* α-quartz SiO2 (P3221), Ga on Si's site next to P on Si's site, charge -1, spin 1/2, about C1 symmetry, nucleus: O with 1 Si at 1.61 Å and 1 P at 1.69 Å, 1.69 Å from the atom with the most spin: DD-PBE0 on HSE06 geometries (remark: this charge is never the stable one) ¹⁷O isotropic hyperfine coupling constant -157 MHz, ¹⁷O dipolar hyperfine coupling T (A∥ = a_iso + 2T) -28.4 MHz, nuclear quadrupole coupling constant of ¹⁷O -6.17 MHz, ∫(ρ↑ − ρ↓) dV over the atom's Voronoi cell 0.175 electrons
* theta-Al2O3 (C2/m), vacancy of Al, charge +2, spin 3/2, on the Al site with 4 O at a mean 1.77 Å, about C1 symmetry, nucleus: O with 3 Al at 1.79 to 1.93 Å, 4.73 Å from the atom with the most spin: r2SCAN on HSE06 geometries (remark: a lower, rearranged state exists; the state is in doubt; the ground state is unsure; in a test radical the isotropic part was over 25% off the all-electron value) ¹⁷O isotropic hyperfine coupling constant -20.8 MHz, ¹⁷O dipolar hyperfine coupling T (A∥ = a_iso + 2T) -23.2 MHz
* m-HfO2, Si(Hf)–N(O), charge 0, spin 1/2, on the O site with 4 Hf at a mean 2.20 Å, about C1 symmetry, nucleus: O with 1 Si at 1.65 Å and 2 Hf at 2.07 to 2.16 Å, 2.65 Å from the atom with the most spin: r2SCAN on HSE06 geometries (remark: this charge is never the stable one; in a test radical the isotropic part was over 25% off the all-electron value) ¹⁷O isotropic hyperfine coupling constant -6.37 MHz, ¹⁷O dipolar hyperfine coupling T (A∥ = a_iso + 2T) -3.67 MHz